Simulation summary

[r2SCAN+rVV10] hydrogen-terminated Si(111) surface, neutral Te atom on Si's site, surface supercell of 1.15 nm² (remark: this method missed its lab check): segregation energy from the eighth atomic layer to the top atomic layer (negative if favourable) = 0.99 eV, segregation energy from the eighth atomic layer to the fourth atomic layer (negative if favourable) = 0.05 eV, segregation energy from the eighth atomic layer to the top atomic layer, with that site's H gone to the gas as ½ H2 (negative if favourable) = -1.54 eV